Crystal & Symmetry & Case & Method & Remark & Isotropic component of the ¹⁷⁷Hf hyperfine tensor [MHz] & ¹⁷⁷Hf anisotropic hyperfine parameter b (A∥ = a + 2b) [MHz] \\
\hline
monoclinic HfO2 & P21/c & interstitial Mo, charge +1, spin 1/2, about C1 symmetry, nucleus: Hf with 7 O at 2.04 to 2.26 Å, 4.93 Å from the atom with the most spin & hybrid DFT (HSE06) & hardly checked against measurements for such a metal; the isotropic part lacks core polarization & 14.4 & 0.89 \\